{"compound": "Ag2AlS3", "space_group": "Imm2", "method": "DFT (r2SCAN)", "elastic constant (C11) [GPa]": 91.5, "elastic constant (C12) [GPa]": 41.4, "elastic constant (C13) [GPa]": 56.9, "elastic constant (C22) [GPa]": 80.2, "elastic constant (C23) [GPa]": 60.8, "elastic constant (C33) [GPa]": 90.4}
{"compound": "YNi4Pd", "space_group": "F-43m", "method": "DFT (r2SCAN)", "unscreened plasma energy of free electrons [eV]": 3.24, "lowest plasmon [eV]": 8.98, "plasmonic quality −ε1/ε2 at 633 nm": 0.36, "sunlight absorbed by an opaque piece [%]": 36, "daylight through a 10 nm film [%]": 23, "mean interband ε2 from 800 to 2500 nm": 49}
{"compound": "NiCu6Au12", "space_group": "R-3", "method": "DFT (r2SCAN)", "sizes of spin moments (with spin-orbit coupling, Ni) [μB]": 0.46}
{"compound": "TiNb2Rh", "space_group": "P4mm", "method": "DFT (r2SCAN)", "resistivity times mean free path along worst axis [×10⁻¹⁶ Ω m²]": 16.6}
{"compound": "LaSiF7", "space_group": "P21/m", "method": "DFT (r2SCAN)", "electron density of states mass [m_e]": 36, "effective density of conduction states at 300 K [per cm³]": 5.4e+21, "distance to the next conduction band [eV]": 0.00, "hole mass [m_e]": 4.2, "hole density of states mass [m_e]": 12, "effective density of valence states at 300 K [per cm³]": 1.1e+21}
{"compound": "Rh5Ir4Cu", "space_group": "P4/mmm", "method": "DFT (r2SCAN)", "theoretical band gap with spin-orbit coupling [eV]": 0.00}
{"compound": "Ta5Nb2Pt", "space_group": "C2/m", "method": "DFT (r2SCAN)", "colour CIELAB (L*)": 82, "colour CIELAB (a*)": 1, "colour CIELAB (b*)": 7, "colour CIELAB (C*)": 7}
{"compound": "Ta2Ru3Al", "space_group": "P4/mmm", "method": "DFT (r2SCAN)", "shear modulus [GPa]": 96.9, "Young's modulus [GPa]": 257, "Poisson ratio": 0.33, "density [g/cm³]": 12.8, "hydrostatic bulk modulus [GPa]": 250, "universal anisotropy index": 0.24}
{"compound": "Sc3Ti4", "space_group": "P63/m", "method": "DFT (r2SCAN)", "largest spin moment within a sphere [μB]": 0.71}
{"compound": "SrPdSb", "space_group": "P-6m2", "method": "r2SCAN+rVV10", "daylight through a 10 nm film [%]": 46, "width of hyperbolic range [eV]": 0.50, "mean interband ε2 from 800 to 2500 nm": 7.9}
{"compound": "LiCa2RuO6", "space_group": "P21/c", "method": "DFT (r2SCAN)", "nearest neighbours (Ru–O) [Å]": 1.88, "nearest neighbours (Li–O) [Å]": 2.02, "nearest neighbours (Ca–O) [Å]": 2.32}
{"compound": "C14 Laves phase Na2Ba", "method": "DFT (r2SCAN)", "states at the Fermi level per eV per atom of its element (Ba 5d)": 1.13}
{"compound": "Y2(CN2)NI", "space_group": "Cmmm", "method": "hybrid DFT (HSE06)", "theoretical band gap [eV]": 2.76}
{"compound": "FeWO4", "space_group": "Cmmm", "method": "r2SCAN+U", "electrons per atom (filled shells, Fe 3d)": 5.6, "band centre from the valence band top (filled shells, Fe 3d) [eV]": -7.06, "electrons per atom (filled shells, W 5d)": 3.2, "band centre from the valence band top (filled shells, W 5d) [eV]": -4.75, "electrons per atom (filled shells, O 2p)": 5.0, "band centre from the valence band top (filled shells, O 2p) [eV]": -4.22}
{"compound": "Sr2CuSi3", "space_group": "Fmmm", "method": "DFT (r2SCAN)", "absorption of a small sphere in water (400 to 700 nm) [μm²/μm³]": 10, "absorption of a small sphere in water (700 to 1350 nm) [μm²/μm³]": 6.0}
{"compound": "Nb4GaC2S", "space_group": "P-6m2", "method": "DFT (r2SCAN)", "colour CIELAB (L*)": 75, "colour CIELAB (a*)": 0.00, "colour CIELAB (b*)": 1, "colour CIELAB (C*)": 1}
{"compound": "Tl2BiScS4", "space_group": "P2/m", "method": "r2SCAN shifted to the HSE06 gap with spin–orbit coupling", "theoretical onset above band gap [eV]": 0.62, "onset of direct absorption at 10 per μm [eV]": 1.97, "direct absorption at 589 nm [per μm]": 12, "efficiency of an ideal solar cell 0.5 μm thick by direct absorption [%]": 13.4}
{"compound": "AgAuTe2S2", "space_group": "P2/c", "method": "r2SCAN+rVV10", "states at the Fermi level [per eV per atom]": 0.038}
{"compound": "Na3Y2US6", "space_group": "C2/m", "method": "DFT (r2SCAN)", "hole mass (along b) [m_e]": 11, "hole mass (along a) [m_e]": 13}
{"compound": "K2PdWS4", "space_group": "Fddd", "method": "r2SCAN+rVV10", "field gradient Vzz (K) [×10²¹ V/m²]": -1.48, "field gradient's asymmetry (K)": 0.60, "quadrupole coupling size (K) [MHz]": 2.16, "highest NQR line (K) [MHz]": 1.15, "field gradient Vzz (W) [×10²¹ V/m²]": -18.7, "field gradient's asymmetry (W)": 0.05}
{"compound": "LaFeNi4", "space_group": "P-6m2", "method": "DFT (r2SCAN)", "reflectance (450 nm) [%]": 59, "reflectance (550 nm) [%]": 61, "reflectance (633 nm) [%]": 64, "reflectance (650 nm) [%]": 64}
{"compound": "Mn2Pt9In", "space_group": "P4/mmm", "method": "DFT (r2SCAN)", "electrons per atom (filled shells, Mn 3d)": 5.5, "band centre from the Fermi level (filled shells, Mn 3d) [eV]": -2.87, "electrons per atom (filled shells, Pt 5d)": 9.0, "band centre from the Fermi level (filled shells, Pt 5d) [eV]": -3.37, "electrons per atom (filled shells, In 5s)": 1.2, "band centre from the Fermi level (filled shells, In 5s) [eV]": -6.59}
{"compound": "C13H13IO4S", "space_group": "P-1", "method": "r2SCAN+rVV10", "quadrupole coupling size (I) [MHz]": 1778, "highest NQR line (I) [MHz]": 533}
{"compound": "Sr2Ir2Al", "space_group": "C2/c", "method": "DFT (r2SCAN)", "mean interband ε2 from 800 to 2500 nm": 21}